DFT results

At the DFT-PBEsol level, TaNbRu (space group Fmmm) shows a lowest Γ-point phonon frequency excluding acoustic modes (imaginary reported as negative) of 29.36 1/cm.